DFT results

Nb₅Ir₄Pd (110) (space group P4/mmm) (t_film = 4.0 Å) was studied in HSE06, where its calculated band gap equals 0.00 eV.
Vac_Al (q = 0) (site 2 of 5) in GaAl₅P₂As₄ (space group P3m1) (supercell size: 48 atoms) was studied in r2SCANh (remark: doubtful: the moment doesn't fit the electron count, so bands are partly filled on this k-mesh), where its calculated largest eigenvalue gap in the neighborhood of the Fermi level equals 0.983 eV, its calculated E_LUMO − E_HOMO equals 0.000 eV, its total magnetic moment per cell equals 1.499 μ_B and its largest atomic spin magnetic moment equals 0.311 μ_B.
Within r2SCAN, Va_Rh (q = 0) (site 1 of 3) in V₃Rh₅ (space group Amm2) (supercell size: 32 atoms) is found to have a density of states within about 0.4 eV of the Fermi energy of 0.853 states/eV per atom, a spin polarization ratio near the Fermi energy of 11.74 %, a total magnetic moment per cell of 10.67 μ_B and a largest atomic spin magnetic moment of 1.273 μ_B.
Li₂PbI₄ (space group P-1) was studied in PBEsol, where its mean atomic volume equals 33.6 Å^3/atom.
Within r2SCAN, Irᵢ (q = 0) in Y₂IrNi₃As₄ (space group P-4m2) (supercell size: 30 atoms) (remark: doubtful: a label or description may not fit the structure that was computed) is found to have a largest displacement of a host atom of 2.424 Å.
AgCuAl₂Te₄ (space group I-42m) was studied in MS0, where its calculated largest eigenvalue gap in the neighborhood of the Fermi level equals 1.001 eV and its calculated E_LUMO − E_HOMO equals 1.001 eV.
Within EAM (force field), Ni₅Au₄ (space group I4/mmm) is found to have a mean atomic volume of 13.7 Å^3/atom.
Within PET-OMat-S (machine-learned potential), NbRuRhAl (space group P4mm) is found to have an elastic stiffness coefficient c44 of 89.92 GPa, a Poisson's ratio (Voigt–Reuss–Hill average) of 0.343, an isotropic aggregate V_P of 5.781 km/s, a S-wave velocity of the polycrystalline material of 2.829 km/s and a θ_D from elastic constants of 384.6 K.
A neutral Ge-on-Si antisite (next to 3 Ge, 3 Mo, 2 Si and 2 W) in WMoGe2Si2 (space group Amm2) (36-atom cell, from the pure elements) was studied in AM05 (remark: doubtful: it includes the strain energy of another functional's geometry), where its formation energy equals 0.57 eV.
The (010) surface of Rb2Au2SeTe (space group Amm2) (3.5 Å film) was studied in r2SCAN (remark: doubtful: the cells may differ in a second way, such as a distortion that only some of them made, so their differences needn't come from the stated change), where its surface formation energy equals 0.19 J/m2.
The (100) surface of TlCuBiCl6 (space group C2) (3.5 Å film) was studied in PBEsol+DMFT, where its largest local d moment surviving at long times in the paramagnet equals 0.049 μ_B, its max. instantaneous d moment equals 0.306 μ_B and its effective mass enhancement equals 1.009.
A (001) film of ZrTi3Nb3 (about 15 Å thick (on the ordered crystal's own axes), with Sc for the outermost Zr) was studied in HSE06, where its density of states within about 0.2 eV of the Fermi energy equals 0.984 states/eV per atom.